[DFT (r2SCAN)] MgZn3Te4 (P-43m): bulk modulus B0 = 46 GPa
[DFT (r2SCAN)] LaZr4N5 (I4/m): bulk modulus B0 = 220 GPa
[r2SCAN+rVV10] monoclinic Mg₂Ag₂TeO₆ (C2/m, #12): bulk modulus B0 = 80 GPa
[r2SCAN+U] monoclinic Ni₆P₇O₂₄ (P2₁/m, #11): bulk modulus B0 = 101 GPa